r2SCAN meta-GGA run on amorphous InGaZnO4, Zn atom (with a share of the trapped electrons; neighbours O at 1.98, 1.99 and 2.17 Å; nearest metal In at 2.57 Å; 1.68 Å from the defect) at an O vacancy (charge 0; the missing O was bonded to 3 In and 1 Zn; nearest metals In at 1.7 Å, Zn at 1.7 Å, In at 2.3 Å, In at 2.6 Å and Ga at 3.6 Å) (remark: not checked against measurements; a learned potential made the glass; with the core hole its sign may differ) finished: initial-state chemical shift of the Zn 1s binding energy from its mean in the defect-free film = 1.09 eV, initial-state ΔBE(Zn 1s) vs. the same atom without the defect = 0.63 eV
r2SCAN+rVV10 run on am-HfO₂ with a surface OH concentration of 6.7 per nm², surface O atom (bonded to H and Hf, and to Hf of the adsorbate; level with the adsorbate-free surface's top heavy atom; one of 2 alike) beside reacted Hf(NMe2)4 (turned into C8H25HfN4 (with H from the slab, on Hf and O)), surface coverage 0.84 nm⁻² (remark: one small patch, and a learned potential made the glass; other products may be lower) finished: O-H bond distance = 0.97 Å, O-Hf bond distance = 2.16 Å, d(O–Hf_ads) = 2.17 Å
DFT (PBEsol) run on Al substituting for Co at the coincidence interface of Si-terminated CoSi2(111) with β-Si3N4(0001), one solute atom per 0.49 nm², matched at 4:1 surface cells, rotated by 0°, Si3N4 strained by -1.2% and -1.2% (remark: the same calculation in r2SCAN missed its lab check; an idealized interface, with no sites tried inside the Si3N4; the fracture surfaces are metastable) finished: solute-induced change in the work of separation per solute atom in the Rice-Wang model, solute on the CoSi₂ side after fracture (negative = embrittling) = -0.42 eV
RPBE ΔSCF on r2SCAN+rVV10 geometries run on gaseous dichlorodimethylsilane (SiMe2Cl2), Si atom (bonded to 2 C and 2 Cl), one molecule in free space finished: silicon 2p3/2 ionisation energy referred to the vacuum level and calibrated against one measured line = 107.90 eV, ΔBE(Si 2p3/2) vs. gas-phase SiH₄ (reference Si bonded to 4 H) = 0.80 eV
RPBE//rev-vdW-DF2 run on bond-breaking step that turns adsorbed CH₃CH₂CH₂CH₃ into adsorbed CH₃CH₂CH₂CH₂ plus hydrogen adatom on N/Ti-terminated TiN(100) (remark: not checked against measurements) finished: reaction energy E_rxn, non-interacting separate adsorbates = 1.27 eV
CCSD(T)//PBE0-D3(BJ) run on gas-phase reaction Mn(MeCp)(CO)3 + HF → MnF(CO)3 + MeCpH (remark: not checked against measurements; the saddle lies below the separated products; the barrier from the reactants' complex may be much higher) finished: H_TS − ΣH(separated reactants) at 298 K, one step = 185.4 kJ/mol
LAK on r2SCAN geometries run on a-InZnO (In:Zn = 5:1), Zn atom (bonded to 5 O; 3.89 Å from the defect) at interstitial H (charge -1; as H on metal; nearest metals In at 1.9 Å, In at 2.0 Å, In at 2.7 Å, In at 2.9 Å and In at 3.4 Å) (remark: such values missed their lab check; a learned potential made the glass; usually not the lowest form at this charge; includes a lasting rearrangement of the glass) finished: zinc-67 quadrupolar coupling C_Q = -15.4 MHz
r2SCAN meta-GGA run on a-InGaZnO (In:Ga:Zn = 3:1:1), O atom (bonded to 2 In and 2 Zn; 3.12 Å from the defect) at an O vacancy (charge 0; the missing O was bonded to 2 In, 1 Ga and 1 Zn; nearest metals In at 1.4 Å, Ga at 1.7 Å, Zn at 2.5 Å, In at 2.5 Å and In at 3.7 Å) (remark: not checked against measurements; a learned potential made the glass; with the core hole its sign may differ) finished: initial-state chemical shift of the O 1s binding energy from its mean in the defect-free film = 0.17 eV, initial-state ΔBE(O 1s) vs. the same atom without the defect = 0.18 eV
r2SCAN+rVV10//rev-vdW-DF2 run on WO₂(ads) on W(110) (remark: the same calculation in rev-vdW-DF2 missed its lab check) finished: adsorption energy, with more negative values meaning stronger binding = -6.92 eV, reaction energy of formation from solid tungsten, gaseous H₂O and gaseous H₂ = -2.13 eV
rev-vdW-DF2 run on SiMe3(NMe2) adsorbed on bare CoSi2(111), ending in a Si-Co-Si trilayer, coverage 0.91 per nm², intact finished: shortest N-Si bond length between adsorbate and surface = 2.14 Å
ωB97M-V//ωB97X-D3(BJ) run on gaseous AlCl2(NH3), name: amminedichloroaluminium finished: Al 3s character of the excess-electron orbital in the fragmented anion = 54 %, Cl 3p character of the excess-electron orbital in the fragmented anion = 23 %, Al 3p character of the excess-electron orbital in the fragmented anion = 18 %, contribution from outside the free atoms' occupied shells to the added electron's orbital in the fragmented anion = 5 %, RMS orbital radius r_rms of the additional electron in the fragmented negative ion = 2.0 Å
DFT (PBEsol) run on monoclinic P21/c Hf₀.₅Zr₀.₅O₂ doped with 6.25% Ce on the cation sites, polar-phase (001) in-plane lattice, ε_∥ = +2%, this phase in its lowest-energy epitaxial orientation, single quasirandom Hf₁₅Zr₁₅Ce₂O₆₄ supercell (remark: not checked against measurements) finished: total energy relative to the ferroelectric orthorhombic (Pca2_1) film = -73.7 meV per formula unit
a mean-field microkinetic model on RPBE//rev-vdW-DF2 (worse than guessing on published processes) run on thermal ALD of Ru on Ru(0001) from Ru(C2H5)Cp(CO)2, then NH3, then H2, doses: 10 Pa for 2 s then 100 Pa for 10 s then 100 Pa for 10 s, with 5 s purges (remark: this model missed its lab check; the model has no sink for the precursor's carbon, so any that stays limits growth; no growth of Ru, with solid C favoured; that may be false, as this functional puts deposition too far uphill; not yet steady) finished: net per-cycle Ru growth at 100 °C = 0.013 atoms/nm², net per-cycle Ru growth at 200 °C = 0.016 atoms/nm², net per-cycle Ru growth at 300 °C = 0.063 atoms/nm²
ωB97M-V/C-PCM//B3LYP-D4 run on aqueous GeCl₃-OGeH₃ + OH⁻ reaction (Ge–O cleavage, GeO₂ cluster model), 3 extra explicit H2O, [etchant] = 1 M, associative pathway (remark: this method missed its lab check; the change with temperature is unreliable) finished: log10 of the pseudo-first-order Eyring rate constant per bond in s⁻¹ at 80 °C and 1 mol/L etchant = 4.7
r2SCAN+rVV10//rev-vdW-DF2 run on the reaction Mo(cyclo[C(CH2)CHCHCHCHCH])* → Mo* + cyclo[C(CH2)CHCHCHCHCH]* on Mo(110) (remark: this method puts whole depositions too far uphill) finished: reaction energy E_rxn, non-interacting separate adsorbates = -0.05 eV
r2SCAN meta-GGA run on near-interfacial V_O in an amorphous Al₂O₃/InGa₃Zn₂O₈ bilayer, both layers amorphous, at a depth of 0.4 Å in amorphous Al₂O₃ from interface 2 (remark: one site in one model; one charge is only metastable; a nearby site is lower; a lower state of another sort isn't counted; the same calculation in HSE06 missed its lab check) finished: Fermi level above the amorphous InGa₃Zn₂O₈ VBM at which charge states +1 and 0 have equal formation energy = 1.89 eV
ωB97M-V//ωB97X-D3(BJ) run on the gas-phase dissociation [ZnBr2]2 → ZnBr2 + ZnBr2 (remark: not checked against measurements) finished: bond dissociation energy at 0 K = 0.86 eV
B2GP-PLYP-D3(BJ)//ωB97X-D3(BJ) run on the gas-phase dissociative electron attachment e⁻ + AlCl3(C2H4) → AlCl2(C2H4)⁻ + Cl (remark: not checked against measurements) finished: 0 K thermochemical limit for the reaction = 2.35 eV
r2SCAN meta-GGA run on amorphous indium gallium zinc oxide with In:Ga:Zn = 2:2:1 (remark: a learned potential made the glass) finished: high-frequency relative permittivity (ε_∞) = 3.99, density = 5.88 g/cm³
r2SCAN-D4/SMD//B3LYP-D4 run on the aqueous cleavage of the Si-O bond of Si(CH3)2F-OSiH3 (a cluster model of a low-k organosilicate) by H3PO4, 3 further explicit waters, etchant at 1 mol/L, associative path (remark: this method missed its lab check) finished: ΔG_RC relative to isolated reactants (T = 25 °C) = 25.4 kJ/mol, Gibbs free energy change for forming the intermediate adduct from the separated reactants at 25 °C = 75.6 kJ/mol, G_rel of the second TS (Si–O bond rupture with 3 H transfers, 25 °C, isolated reactants = 0) = 78.4 kJ/mol, ΔG_PC relative to isolated reactants (T = 25 °C) = 17.4 kJ/mol
PBE0-D4//rev-vdW-DF2 run on solid Hf(C11H19O4)2(NEt2)2 (C11H19O4 has SMILES CC(C)(C)OC(=O)C=C([O-])OC(C)(C)C), molecular crystal, P-1, Z = 4 (primitive cell), ordered model of the disordered structure (remark: the same calculation in rev-vdW-DF2 missed its lab check on differences between like compounds) finished: sublimation energy at 0 K without ZPE = 140.6 kJ/mol, approximate solid-to-gas enthalpy change at 298 K (static energy change − 2RT) = 135.6 kJ/mol, DFT-D4 dispersion term in the electronic sublimation energy = 159.8 kJ/mol
RPBE run on Nb in Im-3m, No. 229, Ge solute–vacancy exchange jump into a neighboring Nb site, d = 2.86 Å, Δ(x, y, z) = (0.5, 0.5, 0.5) in fractional coordinates (remark: not checked against measurements) finished: migration energy E_m = 0.56 eV
r2SCAN + T-matrix and Boltzmann transport run on zinc-blende GeSi in F-43m, Ni on Ge's site, ordered model, neutral, 1e20 defects/cm³ (remark: this method missed its lab check; rough, as its electronic state depends on the k-points; the real, disordered material conducts heat much less well) finished: 200 K lattice thermal conductivity = 29.6 W/m-K, 400 K lattice thermal conductivity = 21.4 W/m-K, 600 K lattice thermal conductivity = 17.6 W/m-K
ωB97M-V//r2SCAN+rVV10 run on B2H6 adsorbed on β-Si3N4(0001) with 6.0 NH2 and 6.0 NH per nm², coverage 0.67 per nm², intact (remark: not checked against measurements) finished: E_ad (negative values indicate attraction to the surface) = -0.35 eV